DFT results

According to HSE06@PBE, Al2PAs in R3m (+1.5% uniaxial strain along [11-20]) has a calculated E_g (direct) of 2.744 eV. At the PBEsol level, Ru3Pt in Pm-3m shows a bulk modulus of 336 GPa. At the LDA level, Co4NbTi in F-43m, No. 216 (biaxially strained by -0.75% in the (001) plane) shows a net magnetization of 0.00 μB/atom. At the PBE level, Cr2Sc3Si3 in Cmcm, No. 63 shows a largest atomic spin magnetic moment of 1.880 μ_B. According to r2SCAN+rVV10, MoSeTe in P-6m2, No. 187 has an effective mass of electrons of 0.69 m_e. At the MACE-MPA-0 (machine-learned potential) level, InCuSSe in Pmm2, No. 25 shows a Hill shear modulus of 20.58 GPa, a VRH-averaged elastic modulus E of 55.19 GPa, a Poisson's ratio (Hill) of 0.341, a polycrystalline longitudinal sound velocity of 4.092 km s⁻¹, a S-wave velocity of the polycrystalline material of 2.011 km s⁻¹ and an elastic Debye temperature θ_D of 234.4 K. According to GFN1-xTB (tight binding), ordered Sn0.25Ge0.75 in P-4m2, No. 115 has a wavenumber of the lowest-lying optical phonon at the Brillouin zone centre (negative if imaginary) of 48.66 cm^-1. According to PBEsol, Ga5AlN6 in P3m1 has an elastic constant C33 of 381.3 GPa, an elastic constant C44 of 93.26 GPa, a Poisson's ratio (Hill) of 0.261, a Vickers hardness predicted by an empirical model of 16.43 GPa, a polycrystalline longitudinal sound velocity of 7.701 km s⁻¹ and a S-wave velocity of the polycrystalline material of 4.381 km s⁻¹. At the PBE level, Ga2In2AsP3 in Imm2, No. 44 (at 0.5 GPa) shows a calculated VBM–CBM gap of 0.00 eV. According to WC, Sn2NiCu3Ag2 in Pm, No. 6 (biaxially strained by -1.5% in the (100) plane) has a calculated VBM–CBM gap of 0.00 eV. According to SevenNet-l3i5+D3(BJ) (machine-learned potential), AlGaCu2O4 in P-3m1, No. 164 has an elastic constant C44 of 29.78 GPa. At the PBE level, a sheet of WSeTe (biaxially strained in plane by +2.4%) shows an ionization potential of 4.85 eV. According to MACE-MPA-0 (machine-learned potential), In2CrO4 in Fd-3m, No. 227 (remark: not the ground state; without LO-TO splitting) has an ω_max(Γ) of 509 cm^-1. At the PBE level, Bi2O2Se in I4/mmm, No. 139 (at 3 GPa) (remark: without LO-TO splitting) shows an ω_max(Γ) of 435 cm^-1. According to r2SCAN, Sn3AlV12 in Pmmm, No. 47 (at 20 GPa) has a calculated VBM–CBM gap of 0.00 eV. At the PBEsol level, Nb5ZrCN5 in P4mm, No. 99 shows a formation energy from the elements of -1.25 eV/atom. At the optB88-vdW level, a sheet of ZrSe2 (constrained to the ZrS2 lattice) shows an E_vac − E_CBM of 5.39 eV. At the PBEsol level, CuAlTi2 in P4mm, No. 99 (constrained to the Ti2CoCu lattice) shows an average nearest-neighbour interatomic distance of 2.546 Å and an average nearest-neighbor distance at the 14-coordinate Al site of 2.749 Å. At the HSE06@PBE level, Al2Ga3InN6 in Cm, No. 8 (biaxially strained by +3% in the (001) plane) shows a calculated VBM–CBM gap of 3.04 eV. At the HSE06 level, SnCdCu2O4 in P-3m1, No. 164 (at 5 GPa) shows a net magnetization of 0.07 μB/atom. At the Stillinger-Weber (force field) level, ordered Cd0.5Zn0.5Se in P3m1, No. 156 (at 6 GPa) (remark: without LO-TO splitting) shows an ω_max(Γ) of 345 cm^-1. At the revPBE level, ordered Mg0.5Zn0.5O in P3m1, No. 156 (biaxially strained by +1% in the (0001) plane) shows a mean atomic volume of 12.7 Å³ per atom. At the PBEsol level, NbTaO5 in Pmc21, No. 26 shows a calculated VBM–CBM gap of 2.68 eV. At the PBE level, ordered Sc0.5In0.5N in C2/m, No. 12 shows a wavenumber of the lowest-lying optical phonon at the Brillouin zone centre (negative if imaginary) of 119.2 cm^-1. At the MACE-MPA-0 (machine-learned potential) level, AlOs2Mo in Fm-3m, No. 225 shows a polycrystalline longitudinal sound velocity of 5.731 km s⁻¹, a S-wave velocity of the polycrystalline material of 2.467 km s⁻¹ and an elastic Debye temperature θ_D of 342.6 K. At the PBE level, CaHBr in P63/mmc shows a calculated E_g (direct) of 3.505 eV. According to rigid-ion Morse (force field), GeSi2O6 in C222, No. 21 (biaxially strained by +0.5% in the (001) plane) has an E_strain of 0.303 meV/atom and an avg. in-plane stress (+ = tension) of 0.651 GPa. At the PBEsol level, CdAg in Fd-3m, No. 227 (remark: without LO-TO splitting) shows an ω_max(Γ) of 141 cm^-1. At the r2SCAN level, AlIn2GaAs4 in P-42m (+1.6% uniaxial strain along [001]) shows a mean atomic volume of 25.6 Å³ per atom. According to r2SCAN, MoW2S6O3 in Cmmm, No. 65 (at 3 GPa) has a DOS near E_F (about ±0.4 eV) of 0.247 states/eV per atom. At the HSE06 level, AgAuY2O4 in P-6m2 shows a calculated E_g (direct) of 3.635 eV. At the PBE level, TaZnNdPbO6 in F-43m, No. 216 (at 10 GPa) shows a largest atomic spin magnetic moment of 2.972 μ_B.